Task: estimate the r2SCAN result for Nb3Mn2Pd (P4/mmm) (remark: doubtful: it includes the strain energy of another functional's geometry).
Answer: formation energy -0.04 eV/atom

Task: estimate the r2SCAN result for paratellurite (TeO2) (uniaxially strained by +1% along [001]).
Answer: theoretical band gap 3.41 eV
In experiments on unstrained TeO2 (α, P41212), the optical gap is 3.75 eV.

Task: estimate the HSE12s result for MnBa3Sb2O6 (P-3m1, no. 164) (under an applied pressure of 9 GPa).
Answer: largest spin moment on one atom 4.500 μB

Task: estimate the HSE06+D3 result for CSe (Pnma, no. 62) (remark: doubtful).
Answer: hole mass (harmonic mean over directions) 5.598 m_e